formula & symmetry & system & functional & cell volume per atom [Å³/atom] \\
\hline
Pd₂HfMg & Fm3̄m & - & AM05 & 16.6 \\
Mg₂CaLa₃ & P4/mmm & - & DFT-PBEsol & 32.4 \\
CrAu₂O₂ & P3̄m1 & +0.5% biaxial strain parallel to (0001) & DFT-HSE06 & 13.2 \\
Pt₁₀TaHf & C2/m & -3% biaxial strain parallel to (001) & HSEsol & 14.9 \\